Computed values

When Ti4PdAu in P4/mmm is calculated with DFT (r2SCAN), the CIELAB lightness is 82, the CIE 1976 a* coordinate is -3, the b* (CIELAB color) is 4 and the chroma C* is 4.
We ran DFT (r2SCAN) on Au4BaIn2Mg in R-3m and found that its average volume per atom is 23.3 Å³/atom.
We ran hybrid DFT (HSE06) on AuBiTe in P3m1 and found that its theoretical band gap including spin-orbit coupling is 0.00 eV.
When Al2O7Sb2Sr in R32 is calculated with DFT (r2SCAN), the B/G ratio is 2.36, the longitudinal speed of sound is 4.88 km/s, the sound velocity vT (shear mode) is 2.54 km/s, the average sound velocity is 2.84 km/s, the TD is 335 K and the theoretical minimum κL is 0.87 W/m·K.
We ran r²SCAN+rVV10 on RbGdTeSe in R3m and found that its Rb-site Vzz is -4.16 ×10²¹ V/m², its quadrupole asymmetry parameter for rubidium is 0.00, its magnitude of the Rb quadrupole coupling constant is 13.4 MHz, its highest ν_NQR(Rb) is 6.71 MHz, its Gd-site Vzz is 2.52 ×10²¹ V/m² and its quadrupole asymmetry parameter for gadolinium is 0.02.
We ran DFT (r2SCAN) on CuMgZn in Imma and found that its ωp is 6.47 eV, its √⟨v_F²⟩ is 9.89 ×10⁵ m/s, its ρ·λ is 12.4 ×10⁻¹⁶ Ω m², its smallest principal plasma frequency is 6.20 eV, its largest principal value of ωp is 6.71 eV and its resistivity scaling figure of merit ρλ for the best axis is 11.8 ×10⁻¹⁶ Ω m².
We ran DFT (r2SCAN) on FeRh4SnZn2 in P4/mmm and found that its unscreened free-carrier plasma energy ħω_p is 4.14 eV, its lowest bare plasma energy over all polarisations is 3.94 eV, its position of the lowest plasmon resonance is 13.79 eV, its solar-weighted absorptance of an optically thick sample is 44 %, its T_vis of a 10 nm film is 19 % and its hyperbolic bandwidth is 0.00 eV.
We ran DFT (r2SCAN) on Ca2S3Sr in Immm and found that its incompressibility is 58 GPa.
When IrSe6V2 in P-1 is calculated with r²SCAN+rVV10, the net spin magnetisation including spin-orbit coupling is 1.47 μB per formula unit.
We ran DFT (r2SCAN) on Nb3Rh6Zr in P2_1/m and found that its average volume per atom is 15.6 Å³/atom.
When Ca2NiSn3 in Cm is calculated with DFT (r2SCAN), the average volume per atom is 24.4 Å³/atom.
We ran DFT (r2SCAN) on F4InNa in P3_1 and found that its shortest In–F bond length is 2.07 angstrom and its shortest Na–F bond length is 2.31 angstrom.
When CGaMoNb in P-3m1 is calculated with DFT (r2SCAN), the magnitude of the Mo quadrupole coupling constant is 0.183 MHz, the highest ν_NQR(Mo) is 0.055 MHz, the Ga-site Vzz is -12.7 ×10²¹ V/m², the quadrupole asymmetry parameter for gallium is 0.00, the magnitude of the Ga quadrupole coupling constant is 52.7 MHz and the highest ν_NQR(Ga) is 26.4 MHz.
When KAu3SeS in P3m1 is calculated with r²SCAN+rVV10, the shortest Au–S bond length is 2.35 angstrom, the shortest Au–Se bond length is 2.47 angstrom and the shortest K–Se bond length is 3.54 angstrom.
We ran r²SCAN+rVV10 on S2Sb2Se in R-3m and found that its occupied S 3p band centre relative to the VBM is -3.08 eV.
We ran DFT (r2SCAN) on Sr5Au2Ge2 in Cmce and found that its average volume per atom is 31.1 Å³/atom.
When CoCs2O4Pd in C2/m is calculated with hybrid DFT (HSE06), the largest absolute integrated magnetization in any Co atomic sphere is 2.16 Bohr magnetons and the largest absolute integrated magnetization in any O atomic sphere is 0.15 Bohr magnetons.
When InS2Ti in R-3m is calculated with DFT (r2SCAN), the ωp is 4.43 eV, the √⟨v_F²⟩ is 5.44 ×10⁵ m/s, the ρ·λ is 15.6 ×10⁻¹⁶ Ω m², the smallest principal plasma frequency is 2.24 eV, the largest principal value of ωp is 5.19 eV and the resistivity scaling figure of merit ρλ for the best axis is 11.8 ×10⁻¹⁶ Ω m².
When FeSn2(CN)6 in P-3 is calculated with r²SCAN+rVV10, the average volume per atom is 15.3 Å³/atom.
When MoS6Se2W3 in P-6m2 is calculated with r²SCAN+rVV10, the B/G ratio is 1.41, the longitudinal speed of sound is 3.91 km/s, the sound velocity vT (shear mode) is 2.36 km/s, the average sound velocity is 2.61 km/s, the TD is 293 K and the theoretical minimum κL is 0.68 W/m·K.
We ran DFT (r2SCAN) on Eu2H4Pt in I4/mmm and found that its average volume per atom is 13.4 Å³/atom.
We ran DFT (r2SCAN) on MnRu3Y2 in P6_3/mmc and found that its (ρλ)_max (worst transport axis) is 32.3 ×10⁻¹⁶ Ω m² and its charge-current spin polarization Pj is 18 %.
We ran r²SCAN+rVV10 on C12H14ClN3 in P-1 and found that its electron effective mass for density of states calculations is 3.6 m_e, its Nc at room temperature is 1.7e+20 cm^-3, its CB1–CB2 separation is 0.01 eV, its effective mass (holes) is 3.5 m_e, its effective hole mass for density of states calculations is 3.7 m_e and its NV (300 K) is 1.8e+20 cm^-3.
We ran r²SCAN+U on CrO4W in P2_1/c and found that its single-crystal elastic constant C44 is 150 GPa, its single-crystal elastic constant C55 is 109 GPa, its single-crystal elastic constant C66 is 193 GPa, its single-crystal elastic constant C15 is 50.0 GPa, its single-crystal elastic constant C25 is -20.6 GPa and its single-crystal elastic constant C35 is 26.7 GPa.
We ran DFT (r2SCAN) on tetragonal CsO4Tc and found that its enthalpy of formation is -1.85 eV atom⁻¹.
We ran DFT (r2SCAN) on Mg2Pb in Pnma and found that its theoretical band gap including spin-orbit coupling is 0.00 eV.
We ran DFT (r2SCAN) on Cu3InY2 in Fmmm and found that its average Bader charge of Y is 1.68 e, its average Bader charge of Cu is -0.81 e and its average Bader charge of In is -0.91 e.
We ran DFT (r2SCAN) on AuPt3Zn6 in P2_1/m and found that its average Bader charge of Pt is -0.83 e, its average Bader charge of Au is -0.63 e and its average Bader charge of Zn is 0.52 e.
We ran r²SCAN+rVV10 on Rb3TlCl6 in P21/c and found that its E above hull is 0.0 meV atom⁻¹, its energy of cohesion is 3.10 eV atom⁻¹, its crystallographic density Dx is 3.65 g/cc and its ΔHf (incl. SOC) is -1.818 eV atom⁻¹.
When Cu2DyO2Se2Tb in P4mm is calculated with DFT (r2SCAN), the ab-plane hole mass is 0.62 m_e and the hole effective mass along c is 2.9 m_e.
When Al3CrO6 in R3 is calculated with r²SCAN+U, the magnetization M is 0.00 μB/atom.
When AlZn8 in I4/mmm is calculated with DFT (r2SCAN), the shortest Al–Al bond length is 2.57 angstrom and the shortest Zn–Zn bond length is 2.57 angstrom.